DFT results

- bare Au(111), ordered monolayer of the phosphonic acid C18H39O3P (R-PO(OH)2 → RPO3H* + ½ H2, R = octadecyl): r²SCAN+rVV10 on rev-vdW-DF2 geometries (remark: not checked against measurements; without the herringbone reconstruction; a small difference, which magnifies errors) reaction energy per added molecule (on going from 3.43 to 3.92 per nm², negative if favourable) -2.4 eV, reaction energy per added molecule (on going from 3.92 to 4.58 per nm², negative if favourable) -2.5 eV
- single Re adatom on suspended graphene with a six-atom vacancy formed by removing one hexagonal ring: HSE06+rVV10 on r²SCAN+rVV10 geometries (remark: the same calculation in r2SCAN+rVV10 missed its lab check; a second code binds it more weakly) binding energy (at its deepest site, against the free atom, positive if bound) 8.24 eV
- Ir_Pt defect in a free-standing 1T-PtS2 monolayer: dielectric-dependent range-separated hybrid r²SCAN most stable charge with Fermi level in mid gap -1 e, highest stable charge 1 e, lowest stable charge -1 e
- amorphous HfF4 (a-HfF4), top Hf atom (originally bonded to 6 F) carrying 1 acac (the surface has 1 F fewer), A = 1.39 nm² per surface cell: r²SCAN+rVV10 (remark: one site of one small amorphous model) Bader charge of the Hf atom 2.86 e, total Bader charge of the ligands -0.55 e, outward displacement of the Hf atom 0.10 Å, length of the Hf atom's shortest bond to the surface 2.12 Å, number of the Hf atom's remaining bonds to the surface 4
- α-quartz SiO2 (P3221), F on O's site next to a vacancy of Si, in its lowest form at each charge: DD-r²SCAN (remark: not checked against measurements) transition level above valence band (+1/0) 4.01 eV, pressure coefficient of the transition level's height above the valence band (+1/0) 42 meV/GPa, pressure coefficient of the transition level's depth below the conduction band (+1/0) 87 meV/GPa
- a 3-layer stack of GaSe in AbbA BccB AbbA stacking, sites lettered from the bottom, anions in capitals: LDA (remark: not checked against measurements) valence band maximum relative to the vacuum above -5.405 eV, conduction band minimum relative to the vacuum above -4.089 eV
- second intermediate in the aqueous cleavage of the Al-O bond of Al(OH)2(H2O)-OSi(OH)3 (a cluster model of a silicate of Al) by F⁻, 3 further explicit waters, etchant at 1 mol/L, a path on which the metal first binds the new group; at this point: with the bond whole and a new group other than water on the metal: B3LYP-D4/C-PCM Al-O distance (bond to the leaving group) 2.128 Å, Al-F distance (new bond) 1.780 Å, angle between the new bond and the bond to the leaving group 180 degrees
- gaseous ZrF4(thf), name: tetrafluoro(tetrahydrofuran)zirconium: ωB97X-D3(BJ) Zr-F distance (center to ligand) 1.923 Å, Zr-O distance 2.306 Å, smallest F-Zr-F angle 99 degrees, largest F-Zr-F angle 121 degrees, smallest F-Zr-O angle 80 degrees, largest F-Zr-O angle 178 degrees
- InGaZnO4 (amorphous, quench rate = 270 K/ps), In atom (with a share of the trapped electrons; neighbours O at 2.10, 2.19 and 2.23 Å; nearest metal Zn at 2.65 Å; 2.6 Å from the defect) at interstitial H (charge -1; as a hydroxyl; nearest metals Ga at 2.4 Å, In at 2.6 Å, In at 2.6 Å, Zn at 3.0 Å and Ga at 3.2 Å): LAK ΔSCF on r²SCAN geometries (remark: not checked against measurements; a learned potential made the glass; it may ionize in a larger cell; metals trap two of the electrons, and in HSE06 such forms are almost never as stable as charge +1; includes a lasting rearrangement of the glass; without the cell's charged background, about 0.2 eV higher per unit of positive charge) core-level In 3d binding-energy shift (relative to its element's mean in the defect-free film) -0.77 eV
- alpha-TeO2 (No. 92), copper at an interstitial site, μ_Cu = 0 eV referenced to elemental Cu: r²SCAN with HSE06 band edges (remark: a lower state may be missing; not checked against measurements) formation energy with Fermi level at valence band top (charge +3) -2.65 eV, formation energy with Fermi level at valence band top (charge +2) -2.37 eV, formation energy with Fermi level at valence band top (charge +1) -0.84 eV, formation energy with Fermi level at valence band top (charge 0) 2.61 eV, formation energy with Fermi level at valence band top (charge -1) 4.99 eV, formation energy with Fermi level in mid gap 1.24 eV
- Σ41 (443)[1-10] symmetric tilt grain boundary in bcc W: LAK + Landauer transport (remark: the same calculation in r2SCAN missed its lab check) specific resistance 2.25 fΩ m², mean electron reflection probability 62.3 %, Landauer conductance per area 0.2770 ×10¹⁵ S/m²
- H in-diffusion at Si-terminated IrSi(011), axes b < a < c, the most weakly bound atom of an adsorbed layer of 10.2 H atoms/nm² (8 per cell), with the others left on the surface, from its most stable site up to 2.15 Å deep to that 2.15 to 4.3 Å deep: RPBE on rescaled rev-vdW-DF2 geometries (remark: not checked against measurements; a whole plane shifted sideways, so it may depend on the slab's size) overall barrier (without zero-point energy) 0.44 eV
- CoSi (No. 198), freestanding [110]-oriented nanowire, 1 nm in diameter,, wire stoichiometry Co23Si23, 46 atoms in the 1D unit cell: r2SCAN (remark: magnetic here, unlike the bulk, perhaps spuriously) density of states at the Fermi level 0.340 states/(eV atom)
- RuCp2 adsorbed on a free monolayer of MoS2, non-dissociative adsorption, θ = 0.72 nm⁻²: RPA+rSE@PBEsol//r²SCAN+rVV10 (remark: not checked against measurements) adsorption energy (negative if bound) -0.47 eV
- pristine (100) surface of TiN, reaction ZrCl4 → ZrCl3* + Cl* at a full inhibitor layer of butanethiol (bound by BuSH → C4H9S* + ½ H2; 5.6 per nm²), slab cell with a surface area of 1.78 nm²: r²SCAN+rVV10 (remark: not checked against measurements; other bonds change too; the inhibitors move aside, over an unknown barrier; the reference layer relaxed to a lower form) reaction energy (from the separated reactants to the adsorbed products) 0.77 eV
- individual Mo atom on the (110) surface of Al: r²SCAN+rVV10 (remark: this method missed its lab check on metal adatoms; the adatom is metastable, as it's lower once it enters or rearranges the surface) adsorption energy from the free atom (negative if bound) -4.307 eV
- hydroxylated α-Al2O3(0001), with 15.3 bridging OH per nm², C atom (in C8H8O2Ru; bonded to O and Ru; one of 2 alike) of the adsorbed product of the step Ru(chd)(CO)3 → Ru(chd)(CO)2* + CO (chd = 1,3-cyclohexadiene), coverage 0.73 per nm²: HSE06 ΔSCF on r²SCAN+rVV10 geometries (remark: not checked against measurements; the product may have lower forms) core-level C 1s binding-energy shift (relative to C bonded to O and Ru in gaseous Ru(chd)(CO)3) -1.92 eV
- [Ga(C6H5O7)(H2O)3] species in an aqueous medium, octahedral, singlet, ligand bound by 1 alcohol O and 2 carboxyl O, protonated at carboxyl O; ligand, in any protonation state: citrate: B3LYP-D4/C-PCM with no outer waters highest harmonic wavenumber 3801 cm-1
- cluster of 3 copper atoms on a (0001)-oriented 4H-SiC substrate passivated with one H per uppermost Si atom, before reaction with the surface: rev-vdW-DF2 (remark: the same calculation in r2SCAN+rVV10 missed its lab check; rests on an intact structure that is metastable against reacting with the surface) energy of the heaped or upright form less the flat-lying form -0.55 eV
- interstitial O at the (101) twin boundary in MnP-type NiSi, 0.99 solute atoms per nm²: r2SCAN (remark: a lower structure may exist) shortest O-Si distance 1.74 Å, shortest O-Ni distance 1.99 Å, Bader charge of the O solute -1.61 e, expansion normal to the boundary, relative to the clean one 0.06 Å
- Si0.5Ge0.5(100)-(2×1), with one H on each dimer atom, etch step (*Si)GeH3 + *Si-H → *Si + *Si + GeH4(g) (GeH4 leaving, with a neighbour's H; once the site has reacted with 2 H2), at the Ge that starts bonded to H at 1.53, H at 1.53, H at 1.54 and Si at 2.39 Å, whose 2.39 Å bond breaks, 1.22 nm² cell: transition-state theory on rev-vdW-DF2//r²SCAN+rVV10 (remark: r2SCAN+rVV10 missed its lab check on barriers; one random arrangement of the alloy) log10 of the rate constant of crossing the barrier in s⁻¹ (25 °C) -18.8, log10 of the rate constant of crossing the barrier in s⁻¹ (250 °C) -4.8, log10 of the rate constant of crossing the barrier in s⁻¹ (600 °C) 2.8
- pair of In2S3 monolayers isostructural with α-In2Se3 and stacked as AbBcA (lower, fourfold side down) and BaCcB (upper, fourfold side up), stacking read from the bottom up, capitals denote anions, electrostatically doped in a symmetric double-gate geometry, carrier temperature 300 K, ions clamped: rev-vdW-DF2 with spin-orbit coupling (remark: not checked against measurements; rough if the carriers fill a light pocket) Fermi level minus the valence band maximum with 3×10¹³ holes per cm² 33 meV, Fermi level minus the valence band maximum with 1×10¹³ holes per cm² 64 meV, Fermi level minus the valence band maximum with 0.3×10¹³ holes per cm² 96 meV, Fermi level minus the conduction band minimum with 0.3×10¹³ electrons per cm² 34 meV, Fermi level minus the conduction band minimum with 1×10¹³ electrons per cm² 102 meV, Fermi level minus the conduction band minimum with 3×10¹³ electrons per cm² 282 meV
- gaseous InMe(hfac)⁺, singlet, cation of: (hexafluoroacetylacetonato)(methyl)indium: ωB97X-D3(BJ) Hirshfeld charge on the In atom 0.93 e, Hirshfeld charge on the methyl ligand 0.08 e, Hirshfeld charge on the hexafluoroacetylacetonato ligand -0.01 e
- a free-standing (110) film of 4 cation layers cut from rutile (P42/mnm) TiO2, 2×1 cell, with 2 × (O replaced by NH) on each face per 38 Å² cell: PBEsol on r²SCAN+rVV10 geometries (remark: not checked against measurements; sensitive to the arrangement of H) magnitude of the difference between its faces' vacuum levels 0.00 eV